{"compound": "GaSb", "space_group": "F-43m", "system": "recoiling Ga atom, bonded to 4 Sb, 144-atom cell at 0 K, kicked along [1 1 0.17], 28° from pointing at a bonded neighbour, on a line that passes 0.5 Å from the Ga atom 4.3 Å ahead", "method": "r2SCAN molecular dynamics", "remark": "not checked against measurements", "displacement threshold T_d for residual damage of any type [eV]": 11.4, "threshold displacement energy for Frenkel pair formation (not necessarily involving the struck atom) [eV]": 11.4}